Simulation summary

Compound & Symmetry & Functional & Average frequency weighted by the Ag partial VDOS [cm^-1] & Average frequency weighted by the Sc partial VDOS [cm^-1] & Average frequency weighted by the V partial VDOS [cm^-1] & Average frequency weighted by the O partial VDOS [cm^-1] \\
\hline
AgScV2O7 & C2 & r2SCAN & 74 & 259 & 408 & 418 \\